HSE run on InScYN3 (space group P4/nmm) finished: lattice parameter a = 3.328 Å, lattice constant c = 13.94 Å, volumetric mass density = 6.256 g/cm³, average nearest-neighbour interatomic distance = 2.256 Å, minimum atomic pair distance r_min = 2.168 Å
r²SCAN run on MoTi3Si4 (space group Cmc21), Ge_Si defect (site 3 of 3), 6.25% Ge doping finished: lattice parameter a = 7.337 Å, cell length b = 9.906 Å, lattice constant c = 6.409 Å, average bond length at the dopant site (9 nearest neighbors) = 2.602 Å, relative variation of the volume per atom = 0.539 %
r²SCAN run on CuBS2 (space group I-42d), Re substituting for Cu, 1 in 8 finished: lattice parameter a = 5.010 Å, lattice constant c = 9.014 Å, average bond length at the dopant site (4 nearest neighbors) = 2.260 Å, relative variation of the volume per atom = 0.589 %
rVV10 run on TeI4 (space group P-1), Cl_I defect (1-fold site), 1/24 substitution finished: lattice parameter a = 7.119 Å, cell length b = 7.245 Å, lattice constant c = 8.432 Å, d_avg (doped site to nearest atom) = 2.479 Å, relative variation of the volume per atom = -0.788 %
HSE run on Cd5OS4 (space group I-4m2), P_S defect (site 2 of 2), 1/12 substitution finished: lattice parameter a = 4.067 Å, lattice constant c = 28.22 Å, average bond length at the dopant site (4 nearest neighbors) = 2.555 Å, relative variation of the volume per atom = 0.336 %
r²SCAN run on La2HfZrPt2 (space group C2/c) finished: lattice parameter a = 9.462 Å, cell length b = 13.78 Å, lattice constant c = 6.689 Å
r²SCAN run on Al4Nb3C6 (space group R-3m) finished: lattice parameter a = 3.259 Å, lattice constant c = 47.81 Å
r²SCAN run on Sr3Ta2O7 (space group I4/mmm), V substituting for Ta, 1 in 4 finished: lattice parameter a = 4.007 Å, lattice constant c = 20.61 Å, average bond length at the dopant site (6 nearest neighbors) = 2.053 Å, relative variation of the volume per atom = -1.083 %